{"compound": "peroxo species hosting self-trapped holes (charge state +2) in amorphous In-Ga-Zn-O (cation composition 10:1:1)", "system": "on atoms within a few Å of an O site at the top of the valence band, originally bonded to Ga at 1.90 Å, Zn at 2.07 Å, In at 2.20 Å, In at 2.27 Å", "method": "DD-PBE0", "remark": "a learned potential made the glass; not checked against measurements, and a related check on crystals missed; one site in one model", "(0/2+) defect level below the bottom of the conduction band [eV]": 1.23, "(0/2+) defect level above the top of the valence band [eV]": 1.39}
{"compound": "reaction Ru(C2H5)Cp(CO)2* → Ru(cyclo[CCHCHCHCH])(C2H5)(CO)2* + H* on Ru(0001) precovered with 5.0 C2H5 per nm²", "system": "surface cell area 1.59 nm²", "method": "harmonic transition-state theory on RPBE//rev-vdW-DF2", "remark": "the layer rearranges into a higher form than its reference, and a lower one may exist; the search may have missed a lower arrangement of the layer; may be too fast, as any rise to the separated fragments isn't counted", "log10 of the reactive sticking coefficient at 300 °C, neglecting site blocking by the layer": -37.5}
{"compound": "a free-standing (001) film of 6 cation layers cut from antipolar orthorhombic (Pbca) HfO2", "system": "indexed on a 10.0 × 5.2 × 5.0 Å cell, at -1.5% biaxial strain, bare", "method": "LDA on r²SCAN+rVV10 geometries", "remark": "not checked against measurements", "surface energy γ (mean of both faces, relative to the equally strained crystal) [J/m^2]": 2.07, "energy with respect to strain-free monoclinic bulk (P21/c) [meV per cation]": 575.0, "energy of the equally strained parent crystal relative to the unstrained bulk monoclinic (P21/c) phase [meV per cation]": 31.0, "size of the vacuum-level shift from one face to the other [eV]": 0.00}
{"compound": "2H-WS2 (P63/mmc) substitutionally doped with chlorine to 7.7×10²⁰ cm⁻³ (2.08% of the sulfur sites)", "system": "non-SOC calculation, bulk layered phase, ordered array of charge-neutral dopants, undoped lattice constants from r2SCAN+rVV10", "method": "LAK on r²SCAN+rVV10 geometries", "remark": "the same calculation in HSE06 missed its lab check; its carriers are neither clearly free nor bound", "calculated ΔE_g on doping (host-like band edges) [eV]": -0.042}
{"compound": "P adsorbed on free-standing single-layer 2H-MoS2", "method": "r²SCAN+rVV10", "lowest-energy charge state for a mid-gap Fermi level [e]": 0.00}
{"compound": "hydroxylated TiO2 (anatase) (001), 4.7 terminal OH/nm^2", "system": "reaction O-H* + TiCl4 → O-TiCl3* + HCl (first ligand exchange), 1.28 nm² surface cell", "method": "r²SCAN+rVV10", "remark": "other bonds change too", "Bader net atomic charge on the reacting H atom, transition state [e]": 0.53, "Bader net atomic charge on the reacting Ti atom, transition state [e]": 2.10, "Bader net atomic charge on the reacting Cl atom, transition state [e]": -0.58}
{"compound": "reaction CO* → C* + O* on Rh(111) precovered with 4.0 CHC per nm²", "system": "surface cell area 1.01 nm²", "method": "harmonic transition-state theory on r²SCAN+rVV10//rev-vdW-DF2", "remark": "the same calculation in rev-vdW-DF2 missed its lab check on clean surfaces' barriers; the surface itself rearranges; the layer rearranges into a lower form than its reference; the barrier may be too high, as the path starts above the reactants' lowest state; the layer rearranges into a higher form than its reference, and a lower one may exist; the slab's lower magnetic state isn't used", "log₁₀(k_−1/s⁻¹), reverse step, per site with θ = 1 for each reacting adsorbate, T = 300 °C": -4.1}
{"compound": "the gas-phase ion-pair formation e⁻ + IrCp(C2H4)2 → IrCp(C2H4)⁻ + C2H4⁺ + e⁻", "method": "ωB97M-V//ωB97X-D3(BJ)", "remark": "not checked against measurements", "thermochemical reaction threshold ΔE(0 K) [eV]": 11.43}
{"compound": "reaction 3 IrF6(g) + 35/4 SiH4(g) → Ir3Si5(s) + 15/4 SiF4(g) + 16 H2(g) + 3 HF(g)", "method": "ωB97M-V with measured sublimation enthalpies and rev-vdW-DF2's formation energy of the solid", "remark": "this method missed its lab check", "enthalpy of reaction at 298 K [eV]": -48.16}
{"compound": "α-quartz SiO2", "system": "Zn-for-Si substitution, net spin moment: 1 μB for charge +1, 0 μB for charge 0, metastable defect configuration for charge +1", "method": "HISS", "remark": "it has rearranged away from the named sites; the same atoms are lower as another defect; such values missed their lab check", "lattice relaxation energy in charge state +1, starting from the relaxed structure of charge state 0 [eV]": 1.43, "lattice relaxation energy in charge state 0, starting from the relaxed structure of charge state +1 [eV]": 1.93}
{"compound": "elementary step cyclo[CH(SiCl)CHCHCHCH]* → cyclo[CH(Si)CHCHCHCH]* + Cl* over Si-terminated IrSi(011) (lattice parameters b < a < c)", "method": "harmonic transition-state theory on optB88-vdW//rev-vdW-DF2", "remark": "the same calculation in rev-vdW-DF2 missed its lab check on barriers; the saddle is mainly another motion than the bond's breaking", "base-10 logarithm of the forward reaction rate constant in s⁻¹ at 200 °C": 6.4, "base-10 logarithm of the forward reaction rate constant in s⁻¹ at 300 °C": 7.6, "base-10 logarithm of the forward reaction rate constant in s⁻¹ at 400 °C": 8.5, "log₁₀(k_−1/s⁻¹), reverse step, per site with θ = 1 for each reacting adsorbate, T = 300 °C": 6.6}
{"compound": "beta-Si3N4", "system": "H interstitial next to the H interstitial, charge -1, spin 1/2, about Cs symmetry, nucleus: Si with 4 N at 1.74 to 1.85 Å, with the most spin, mean of 2 alike", "method": "PBEsol on HSE06 geometries", "remark": "this charge is never the stable one; the isotropic part lacks core polarization", "²⁹Si isotropic hf coupling (A_xx + A_yy + A_zz)/3 [MHz]": -73.9, "²⁹Si anisotropic HFCC A_aniso (A∥ = A_iso + 2A_aniso) [MHz]": -22.3}
{"compound": "gas-phase ion-pair dissociation e⁻ + GeF2Br → GeF2⁺ + Br⁻ + e⁻", "method": "B2GP-PLYP-D3(BJ)//ωB97X-D3(BJ)", "remark": "not checked against measurements", "thermochemical reaction threshold ΔE(0 K) [eV]": 9.35}
{"compound": "gaseous W(vinyl)Cl5", "system": "name: pentachloro(vinyl)tungsten", "method": "ωB97M-V//ωB97X-D3(BJ)", "energy of the rearranged cation relative to the cation at the neutral geometry [eV]": -2.82, "anion relaxation energy (E_relaxed − E_neutral geometry) [eV]": -0.31}
{"compound": "amorphous In-Ga-O with In:Ga = 3:1", "system": "O atom (neighbours In at 2.00 Å (which has 5 O), In at 2.03 Å (5 O), In at 2.24 Å (6 O), In at 2.62 Å (6 O); 2.72 Å from the defect) at an O vacancy holding one H (charge +1; as H on metal; the missing O was bonded to 3 In; nearest metals In at 2.0 Å, In at 2.1 Å, In at 2.2 Å, In at 3.7 Å and In at 3.7 Å)", "method": "HSE06 ΔSCF on r²SCAN geometries", "remark": "not checked against measurements; a learned potential made the glass; without the cell's charged background, about 0.2 eV higher per unit of positive charge", "ΔE_B(O 1s) with respect to the pristine-film O average [eV]": -0.31}
{"compound": "polar orthorhombic (Pca21) HfO2 with La on 6.25% of the cation sites and F on 3.12% of the anion sites", "system": "zero stress, one Hf30La2O62F2 SQS supercell, best unconstrained minimum-energy path found for switching 32 f.u.", "method": "DFT-r2SCAN", "remark": "not checked against measurements", "energy barrier to polarisation reversal, ΔE_b [meV per formula unit]": 56.8}
{"compound": "SiGe (F-43m) with Sb on 6.25% of the Si sites (1.5×10²¹ cm⁻³)", "system": "ordered alloy, periodic array of neutral dopants, at the undoped r2SCAN lattice, no spin-orbit coupling", "method": "DFT-r2SCAN", "remark": "not checked against measurements; the sampled k-points may miss some valleys", "E_F relative to the CB edge [eV]": 0.353}
{"compound": "Zr2PdH2", "space_group": "No. 139", "system": "r2SCAN-relaxed structure", "method": "r²SCAN with spin–orbit coupling + Boltzmann transport with a constant mean free path", "remark": "the same calculation in r2SCAN missed its lab check", "single-band carrier concentration at 295 K from the absolute value of the mean R_H [×10²² cm⁻³]": 7.19, "Hall mobility at 295 K normalized to a 1 nm mean free path [cm2/V·s]": 0.926}
{"compound": "clean Cu(111)", "system": "ordered monolayer of the alcohol C4H10O (R-OH → RO* + ½ H2, R = butyl), 3.64 × 10¹⁴ molecules/cm², 1 per cell", "method": "rev-vdW-DF2", "remark": "this kind of calculation missed its lab check; such changes were mostly too negative", "work function shift relative to the uncoated surface [eV]": -1.50}
{"compound": "gas-phase reaction GaCl2(OPh) → GaCl2 + OPh", "method": "ωB97M(2)//PBE0-D3(BJ)", "remark": "not checked against measurements", "enthalpy of bond dissociation at 298 K [kJ/mol]": 295.2}
{"compound": "diamond cubic Si", "space_group": "Fd-3m", "system": "C migration by the interstitial mechanism, path: the lowest for long-range travel, charge 0", "method": "DFT-r2SCAN", "remark": "this method missed its lab check", "volume of migration, defined as +∂E_m/∂p [Å^3]": -4.9, "rate of change of the diffusion barrier with equibiaxial tensile strain in the (001) plane, lowest value over orientations [meV/%]": -91, "maximum ∂E_m/∂ε_biax over orientations, (001) plane, tensile strain positive [meV/%]": 102, "min. dE_m/dε over orientations (uniaxial stress ∥ [110], tensile ε > 0) [meV/%]": -53, "highest change in migration barrier per unit tensile strain over all orientations, uniaxial stress along [110] [meV/%]": 92}
{"compound": "the gas-phase ion-pair formation e⁻ + GaCl3(PH3) → GaCl2(PH3)⁺ + Cl⁻ + e⁻", "method": "B2GP-PLYP-D3(BJ)//ωB97X-D3(BJ)", "remark": "not checked against measurements", "thermochemical reaction threshold ΔE(0 K) [eV]": 7.50}
{"compound": "transformation of HF plus SiF2(SiH3)2 into SiF3(SiH3) plus SiH4 under aqueous conditions", "system": "undissociated solutes at 1 mol L⁻¹ in pure water, no explicit solvent molecules", "method": "LC-ωPBE-D3(BJ)/SMD//B3LYP-D4", "remark": "checked against only a few measurements; the continuum hydrates HF too weakly", "G(products) − G(reactants) at 25 °C [kJ/mol]": -142.3}
{"compound": "the CsCl-type NiAl(110) / 4 atomic planes of bcc Ta(110) / CsCl-type NiAl(110) junction", "system": "listed from the bottom up, matched at 4:6:4 surface cells, each crystal's close-packed rows turned from the last one's by 16° then 16°", "method": "PBEsol + Landauer transport", "remark": "the same calculation in r2SCAN missed its lab check on sharp joins of pure metals; an idealized interface", "RA [fΩ m²]": 1.85, "mean electron reflectance [%]": 65.6, "Landauer conductance per unit area [×10¹⁵ S/m²]": 0.3538}
{"compound": "amorphous In-Ga-Zn oxide (In:Ga:Zn = 1:2:1)", "system": "O atom (bonded to 2 In and 1 Zn; 2.55 Å from the defect) at interstitial H (charge -1; as a hydroxyl; nearest metals Zn at 2.5 Å, Zn at 2.5 Å, Zn at 2.5 Å, Ga at 3.2 Å and Ga at 3.2 Å)", "method": "HSE06 on r²SCAN geometries", "remark": "such values missed their lab check; a learned potential made the glass; metals trap two of the electrons, and in HSE06 such forms are almost never as stable as charge +1; includes a lasting rearrangement of the glass", "C_Q(¹⁷O) [MHz]": 5.87}
{"compound": "clean TiN(100) surface", "system": "tricarbonyl(trimethylenemethane)ruthenium adsorbed on a full inhibitor layer of trichloro(propyl)silane (bound by Si(nPr)Cl3 → SiC3H7Cl2* + Cl*; 1.7 per nm²), at a gas pressure of 10 Pa, in a 1.78 nm² simulation cell", "method": "transition-state theory on rev-vdW-DF2//r²SCAN+rVV10", "remark": "not checked against measurements; with estimated vibrations", "log10 of the equilibrium fractional coverage by the intact molecule at 250 °C, ignoring reactions": -6.5}
{"compound": "CoCp(CO)2 adsorbed on fluorinated wurtzite ZnO(10-10), with 11.9 F per nm²", "system": "0.75 intact molecules per nm²", "method": "r²SCAN+rVV10", "remark": "not checked against measurements; the surface is metastable, as it has a lower form; a bond of the surface opens", "E_ad (negative values indicate attraction to the surface) [eV]": -1.32}
{"compound": "NaPd3O4", "space_group": "No. 223", "system": "r2SCAN-relaxed structure", "method": "LAK + Boltzmann transport with a constant mean free path", "remark": "not checked against measurements", "transverse orbital magnetoresistance ratio averaged over three axes for field times mean free path of 100 T nm [%]": 1.1, "transverse orbital magnetoresistance ratio averaged over three axes for field times mean free path of 1000 T nm [%]": 32, "orbital contribution to the longitudinal magnetoresistance at Bλ = 100 T nm, averaged over x, y and z [%]": 0.27, "orbital contribution to the longitudinal magnetoresistance at Bλ = 1000 T nm, averaged over x, y and z [%]": 3.9}
{"compound": "titanium vacancy at the silicon-terminated (111) face of TiSi2 in the C54 structure", "system": "ideal cut, with a the shortest axis and c the longest", "method": "DFT-PBEsol", "remark": "not checked against measurements; another, rearranged cut of this plane is lower", "effective formation energy with chemical potentials set by the stoichiometric bulk crystal at 300 °C [eV]": 1.07}
{"compound": "interstitially incorporated Cu in amorphous WO3", "system": "energetically preferred site of each cell, arithmetic mean over cells", "method": "r²SCAN+rVV10 on r²SCAN geometries", "remark": "not checked against measurements; a learned potential made the glass", "(+/2+) defect level above the top of the valence band [eV]": 1.86}
{"compound": "the gas-phase reaction AuCl(C2H4) → AuCl + C2H4", "method": "a collision-limit estimate on PBE0-D3(BJ)", "remark": "not checked against measurements", "log10(k∞,max/s⁻¹) at 200 °C": -4.9, "log10(k∞,max/s⁻¹) at 300 °C": -1.0, "log10(k∞,max/s⁻¹) at 400 °C": 1.8}
{"compound": "Cu2O(100) with 5.6 bridging OH per 100 Å² (model for the native oxide on copper)", "system": "H2O adsorbed on a full inhibitor layer of bis(dimethylamino)dimethylsilane (bound by SiMe2(NMe2)2 + H* → SiC4H12N* + C2H7N; 1.4 per nm²), at a gas pressure of 10 Pa, in a 1.43 nm² simulation cell", "method": "transition-state theory on optB88-vdW//r²SCAN+rVV10", "remark": "r2SCAN+rVV10 missed its lab check on layers' densities and losses", "log10 of the equilibrium fractional coverage by the intact molecule at 250 °C, ignoring reactions": -6.7}